tetragonal AlMg3Sr4 (P4/mmm, no. 123), neutral Al(i) center, 32-site supercell, all Δμ = 0 relative to the elemental phases by HSE06 hybrid DFT (remark: doubtful: it includes the strain energy of another functional's geometry) -> defect formation enthalpy ΔHf 1.02 eV
tetragonal PtWNb6 (I4/mmm, no. 139), (100)-oriented surface, thickness t = 4.6 Å by HSE06 hybrid DFT -> density of states N(E) averaged over approximately EF ± 0.2 eV 0.853 states/eV per atom
Pt2Ni3 (I4/mmm), (110) surface, 7.6 Å film by PET-OMat-S (machine-learned potential) -> specific surface energy 2.10 J/m^2
monoclinic Tl3SeF (P21/m, no. 11), (010)-oriented surface, thickness t = 8.4 Å by DFT-LDA (remark: doubtful: it includes the strain energy of another functional's geometry) -> specific surface energy 0.27 J/m^2
MnFeSi2 (P4/mmm), neutral Mn-on-Si antisite, 32-atom cell by PBEsol+DMFT -> largest long-lived d-shell local moment in the paramagnetic state 2.516 μ_B, maximum instantaneous local moment of a d shell 2.906 μ_B
cubic Ni4PdSc (F-43m, no. 216) by PET-OMat-S (machine-learned potential) -> incompressibility 159 GPa
orthorhombic MgTe2 (Pnnm, no. 58), (010)-oriented surface, thickness t = 17.6 Å by HSE06 hybrid DFT -> CBM depth below vacuum 3.82 eV
VNbO4 (P-6m2) by r²SCAN+D3(BJ) -> density of states N(E) averaged over approximately EF ± 0.4 eV 0.441 states/eV per atom, near-EF spin polarization 4.22 %, maximum site-projected spin moment 1.053 μ_B